Calculated properties

## a-InGaZnO (In:Ga:Zn = 1:4:1), Ga atom (bonded to 5 O; 3.85 Å from the defect) at an O vacancy (charge 0; the missing O was bonded to 2 Ga; nearest metals Ga at 1.7 Å, Ga at 1.7 Å, Zn at 2.7 Å, Ga at 2.9 Å and Zn at 3.1 Å)
DFT-r2SCAN results
remark: not checked against measurements; a learned potential made the glass; with the core hole its sign may differ
initial-state Ga 1s core-level shift (CLS) from the mean Ga binding energy in the defect-free film: 0.08 eV
Ga 1s binding energy shift in the initial-state approximation, relative to the same atom without the defect: 0.12 eV

## amorphous Ga2O3 (a-Ga2O3), Ga atom (with a share of the trapped electrons; neighbours O at 1.88, 1.95 and 1.97 Å; nearest metal Ga at 2.42 Å; 1.38 Å from the defect) at an O vacancy with one H 2.1 Å away (charge -1; as H on metal; the missing O was bonded to 3 Ga; the metals nearest to the vacant site are Ga at 1.4 Å, Ga at 1.6 Å, Ga at 2.2 Å, Ga at 3.2 Å and Ga at 3.6 Å)
DFT-r2SCAN results
remark: not checked against measurements; a learned potential made the glass; metals trap two of the electrons; without the cell's charged background, about 0.2 eV higher per unit of positive charge; with the core hole its sign may differ
initial-state Ga 1s core-level shift (CLS) from the mean Ga binding energy in the defect-free film: 0.16 eV
Ga 1s binding energy shift in the initial-state approximation, relative to the same atom without the defect: 0.06 eV

## a-InGaO (In:Ga = 1:2), Ga atom (bonded to 4 O; 3.25 Å from the defect) at an O vacancy (charge +2; the missing O was bonded to 2 In and 2 Ga; nearest metals Ga at 2.3 Å, In at 2.4 Å, Ga at 2.4 Å, In at 2.4 Å and Ga at 3.3 Å)
DFT-r2SCAN results
remark: not checked against measurements; a learned potential made the glass; without the cell's charged background, about 0.2 eV higher per unit of positive charge; with the core hole its sign may differ
initial-state Ga 1s core-level shift (CLS) from the mean Ga binding energy in the defect-free film: 0.00 eV
Ga 1s binding energy shift in the initial-state approximation, relative to the same atom without the defect: 0.09 eV

## a-InGaO (In:Ga = 1:5), Ga atom (bonded to 5 O; 2.74 Å from the defect) at interstitial H (charge +1; as a hydroxyl; nearest metals Ga at 2.5 Å, In at 2.6 Å, Ga at 2.6 Å, Ga at 2.7 Å and In at 2.8 Å)
DFT-r2SCAN results
remark: not checked against measurements; a learned potential made the glass; without the cell's charged background, about 0.2 eV higher per unit of positive charge; with the core hole its sign may differ
initial-state Ga 1s core-level shift (CLS) from the mean Ga binding energy in the defect-free film: 0.27 eV
Ga 1s binding energy shift in the initial-state approximation, relative to the same atom without the defect: 0.03 eV

## amorphous In-Ga-Zn oxide (In:Ga:Zn = 2:3:1), Ga atom (neighbours O at 1.84, 1.88 and 1.88 Å; H at 1.54 Å; nearest metal Ga at 2.96 Å; 1.54 Å from the defect) at an O vacancy holding one H (charge -1; as H on metal; the missing O was bonded to 1 In and 2 Ga; nearest metals Ga at 1.7 Å, In at 1.8 Å, Ga at 2.1 Å, Ga at 3.0 Å and Ga at 3.5 Å)
DFT-r2SCAN results
remark: not checked against measurements; a learned potential made the glass; the structure isn't a minimum in HSE06; metals trap two of the electrons, and in HSE06 such forms are almost never as stable as charge +1; includes a lasting rearrangement of the glass; without the cell's charged background, about 0.2 eV higher per unit of positive charge; with the core hole its sign may differ
initial-state Ga 1s core-level shift (CLS) from the mean Ga binding energy in the defect-free film: 0.36 eV
Ga 1s binding energy shift in the initial-state approximation, relative to the same atom without the defect: 0.10 eV

## amorphous Ga-Zn oxide (Ga:Zn = 2:1), Ga atom (with a share of the trapped electrons; neighbours O at 1.87, 1.89 and 1.97 Å; nearest metal Ga at 2.43 Å; 3.09 Å from the defect) at interstitial H (charge -1; as a hydroxyl; nearest metals Ga at 2.5 Å, Ga at 2.5 Å, Ga at 2.6 Å, Ga at 3.0 Å and Ga at 3.1 Å)
DFT-r2SCAN results
remark: not checked against measurements; a learned potential made the glass; metals trap two of the electrons; includes a lasting rearrangement of the glass; without the cell's charged background, about 0.2 eV higher per unit of positive charge; with the core hole its sign may differ
initial-state Ga 1s core-level shift (CLS) from the mean Ga binding energy in the defect-free film: 0.05 eV
Ga 1s binding energy shift in the initial-state approximation, relative to the same atom without the defect: 0.08 eV

## amorphous Ga-Zn oxide (Ga:Zn = 5:1), Ga atom (bonded to 5 O; 3.93 Å from the defect) at interstitial H (charge -1; as a hydroxyl; nearest metals Ga at 2.4 Å, Ga at 2.6 Å, Zn at 2.6 Å, Ga at 2.7 Å and Zn at 2.9 Å)
DFT-r2SCAN results
remark: not checked against measurements; a learned potential made the glass; metals trap two of the electrons; includes a lasting rearrangement of the glass; without the cell's charged background, about 0.2 eV higher per unit of positive charge; with the core hole its sign may differ
initial-state Ga 1s core-level shift (CLS) from the mean Ga binding energy in the defect-free film: 0.56 eV
Ga 1s binding energy shift in the initial-state approximation, relative to the same atom without the defect: 0.17 eV

## amorphous Ga-Zn oxide (Ga:Zn = 1:5), Ga atom (bonded to 4 O; 2.80 Å from the defect) at interstitial H (charge +1; as a hydroxyl; nearest metals Zn at 2.4 Å, Zn at 2.5 Å, Zn at 2.6 Å, Zn at 2.6 Å and Ga at 2.8 Å)
DFT-r2SCAN results
remark: not checked against measurements; a learned potential made the glass; without the cell's charged background, about 0.2 eV higher per unit of positive charge; with the core hole its sign may differ
initial-state Ga 1s core-level shift (CLS) from the mean Ga binding energy in the defect-free film: 0.09 eV
Ga 1s binding energy shift in the initial-state approximation, relative to the same atom without the defect: 0.25 eV

## a-InGaZnO (In:Ga:Zn = 1:3:2), Ga atom (bonded to 4 O; 2.82 Å from the defect) at interstitial H (charge +1; as a hydroxyl; nearest metals Zn at 2.4 Å, In at 2.5 Å, Zn at 2.6 Å, Ga at 2.8 Å and Zn at 3.5 Å)
DFT-r2SCAN results
remark: not checked against measurements; a learned potential made the glass; without the cell's charged background, about 0.2 eV higher per unit of positive charge; with the core hole its sign may differ
initial-state Ga 1s core-level shift (CLS) from the mean Ga binding energy in the defect-free film: -0.04 eV
Ga 1s binding energy shift in the initial-state approximation, relative to the same atom without the defect: 0.15 eV

## a-InGaZnO (In:Ga:Zn = 2:1:3), Ga atom (bonded to 4 O; 2.42 Å from the defect) at interstitial H (charge -1; as a hydroxyl; nearest metals Zn at 2.4 Å, Ga at 2.4 Å, Zn at 2.4 Å, Zn at 2.7 Å and Ga at 3.1 Å)
DFT-r2SCAN results
remark: not checked against measurements; a learned potential made the glass; it may ionize in a larger cell; metals trap two of the electrons, and in HSE06 such forms are almost never as stable as charge +1; without the cell's charged background, about 0.2 eV higher per unit of positive charge; with the core hole its sign may differ
initial-state Ga 1s core-level shift (CLS) from the mean Ga binding energy in the defect-free film: 0.19 eV
Ga 1s binding energy shift in the initial-state approximation, relative to the same atom without the defect: 0.38 eV